## ordered Mg0.75Cd0.25Ge2 [R-3m, No. 166]
hybrid DFT (HSE06) results
density of states within about 0.4 eV of the Fermi level: 0.199 states/eV per atom

## FeIn3 [P42/mnm, No. 136], using the RuIn3 cell parameters
mBEEF results
density of states within about 0.4 eV of the Fermi level: 0.458 states/eV per atom
spin polarisation near the Fermi level: -0.49 %
largest spin moment on one atom: 2.363 μB

## MgY3O [Pm-3m]
DFT-PBEsol results
density of states within about 0.4 eV of the Fermi level: 0.728 states/eV per atom
shear modulus (Hill average): 50.53 GPa
Young's modulus (Hill average): 123.3 GPa
highest zone-centre vibration of the computed cell: 370.4 cm⁻¹
Poisson's ratio (Hill average): 0.220
longitudinal speed of sound in a polycrystal: 5.487 km/s

## Mn2Ru4Al3In3 [I4/mmm, No. 139], using the Mn2Fe4Al3In3 cell parameters
DFT-PBEsol results
remark: doubtful: two programs disagree under PBEsol
density of states within about 0.4 eV of the Fermi level: 0.885 states/eV per atom
largest spin moment on one atom: 2.685 μB

## Rh3Pt6Zn2Cd [C2/m, No. 12]
r2SCAN+rVV10+SOC results
density of states within about 0.4 eV of the Fermi level: 0.730 states/eV per atom
energy of mixing from RhPt2Zn and RhPt2Cd in the Cmmm structure: 5.713 meV/atom

## Li3MgSc4Pt4 [P-1, No. 2]
DFT (r2SCAN) results
density of states within about 0.4 eV of the Fermi level: 0.577 states/eV per atom
highest zone-centre vibration of the computed cell: 491.8 cm⁻¹
energy of mixing from MgScPt and LiScPt in the Cmcm structure: 2.607 meV/atom

## Hf2TaWS4Se4 [C2/m]
vdW-DF results
density of states within about 0.4 eV of the Fermi level: 0.469 states/eV per atom

## BaCa5Ga2O2 [I4/mmm, No. 139]
hybrid DFT (HSE06) results
density of states within about 0.4 eV of the Fermi level: 0.352 states/eV per atom
highest zone-centre vibration of the computed cell: 337.2 cm⁻¹

## antiperovskite Fe3ZnC
hybrid DFT (HSE06) results
density of states within about 0.4 eV of the Fermi level: 0.432 states/eV per atom
spin polarisation near the Fermi level: -61.45 %
largest spin moment on one atom: 2.950 μB

## Zr2S [P-3m1]
optB88-vdW results
density of states within about 0.4 eV of the Fermi level: 0.540 states/eV per atom

## Y6Mg2AlIn3 [I4mm, No. 107]
DFT (LDA) results
density of states within about 0.4 eV of the Fermi level: 0.721 states/eV per atom

## ZrSe [P63/mmc, No. 194]
DFT (LDA) results
density of states within about 0.4 eV of the Fermi level: 0.381 states/eV per atom
energy relative to the P-6m2 structure: 62.99 meV/atom

## FePb [Cmmm, No. 65]
DFT (r2SCAN) results
density of states within about 0.4 eV of the Fermi level: 0.551 states/eV per atom
spin polarisation near the Fermi level: -25.43 %
highest zone-centre vibration of the computed cell: 224.6 cm⁻¹
largest spin moment on one atom: 2.872 μB

## Pt5S3Se5Te2 [P3m1, No. 156], ε_biax = -2% in the (0001) plane
r2SCAN+rVV10 results
density of states within about 0.4 eV of the Fermi level: 0.218 states/eV per atom

## VMo2N3 [R32, No. 155]
DFT-PBEsol results
density of states within about 0.4 eV of the Fermi level: 0.510 states/eV per atom
shear modulus (Hill average): 226.2 GPa
Young's modulus (Hill average): 564.8 GPa
highest zone-centre vibration of the computed cell: 608.3 cm⁻¹
energy of mixing from MoN and VN in the P-6m2 structure: -28.22 meV/atom
Poisson's ratio (Hill average): 0.249

## modified-fluorite RuO2
DFT (r2SCAN) results
density of states within about 0.4 eV of the Fermi level: 0.508 states/eV per atom
shear modulus (Hill average): 164.2 GPa
Young's modulus (Hill average): 418.8 GPa
elastic constant C11: 506.5 GPa
elastic constant C12: 213.0 GPa
elastic constant C44: 176.9 GPa
observed: C44 144 GPa (cubic Pa-3, Brillouin scattering)

## ordered TiS1.25Se0.75 [Pm, No. 6]
rVV10 results
density of states within about 0.4 eV of the Fermi level: 0.316 states/eV per atom

## TaNbCo6Al4 [I4/mmm, No. 139]
HSEsol results
density of states within about 0.4 eV of the Fermi level: 0.334 states/eV per atom

## Nb6Cd3Ag [Amm2]
DFT (r2SCAN) results
density of states within about 0.4 eV of the Fermi level: 0.593 states/eV per atom
highest zone-centre vibration of the computed cell: 234.5 cm⁻¹

## Mo2RuRh3Si2 [I4mm]
DFT (r2SCAN) results
density of states within about 0.4 eV of the Fermi level: 0.472 states/eV per atom
highest zone-centre vibration of the computed cell: 391.7 cm⁻¹

## Hf6MoWCo4 [I4/mmm], on the lattice of Al6MoWCo4
AM05 results
density of states within about 0.4 eV of the Fermi level: 0.821 states/eV per atom

## CaZnGe [Cmcm, No. 63]
HSEsol results
density of states within about 0.4 eV of the Fermi level: 0.171 states/eV per atom

## WCr2 [Fmmm, No. 69]
TM results
density of states within about 0.4 eV of the Fermi level: 0.677 states/eV per atom

## Mn2Co4Al3In3 [I4/mmm, No. 139]
DFT (r2SCAN) results
density of states within about 0.4 eV of the Fermi level: 0.614 states/eV per atom
spin polarisation near the Fermi level: -34.39 %
largest spin moment on one atom: 3.666 μB

## V2CN [Amm2, No. 38]
SOGGA results
density of states within about 0.4 eV of the Fermi level: 0.446 states/eV per atom

## Ni3Ga2In [P4/mmm, No. 123]
DFT-PBEsol results
density of states within about 0.4 eV of the Fermi level: 0.428 states/eV per atom
highest zone-centre vibration of the computed cell: 247.4 cm⁻¹

## Mg2Hg4S3Se3 [P2/m, No. 10]
EV93 results
density of states within about 0.4 eV of the Fermi level: 0.227 states/eV per atom

## Fe2AlGe [P4/mmm, No. 123]
DFT (r2SCAN) results
density of states within about 0.4 eV of the Fermi level: 0.769 states/eV per atom
spin polarisation near the Fermi level: -30.14 %
largest spin moment on one atom: 0.177 μB
energy of mixing from FeAl and FeGe in the Pm-3m structure: -71.74 meV/atom

## Mg4ZnCd3Hg4 [P-43m, No. 215], using the Mg4ZnCd3In4 cell parameters
HSEsol results
density of states within about 0.4 eV of the Fermi level: 0.335 states/eV per atom

## NbB4 [C2/m, No. 12]
hybrid DFT (HSE06) results
density of states within about 0.4 eV of the Fermi level: 0.239 states/eV per atom
highest zone-centre vibration of the computed cell: 829.1 cm⁻¹

## SnP [Cm]
DFT-PBEsol results
density of states within about 0.4 eV of the Fermi level: 0.102 states/eV per atom

## Ni3AgAu2In6 [R-3, No. 148], ε_biax = +1.5% in the (0001) plane
hybrid DFT (HSE06) results
density of states within about 0.4 eV of the Fermi level: 0.367 states/eV per atom
energy relative to the unstrained cell: 3.987 meV/atom
mean in-plane stress, positive in tension: 2.183 GPa